Simulation summary

At the MACE-MPA-0 (machine-learned potential) level, Sn4SSeTe2 (Pm) (remark: doubtful: it relaxed to a cell whose proportions differ from the given one's by over 8%) shows a volume per atom of 30.9 A^3/atom.